Q: What does MACE-MPA-0+D3(BJ) (machine-learned potential) give for rhombohedral InTlP<sub>2</sub> (R3m, No. 160) (+2% (11-20) biaxial strain, out-of-plane dimension fixed)?
A: The lowest optical phonon frequency at Γ (imaginary shown as negative) is 46.39 cm^-1.